Q: What does MACE-MPA-0 (machine-learned potential) give for Nb₂Cu [P4/nmm, no. 129]?
A: The volume is 16.4 A^3/atom.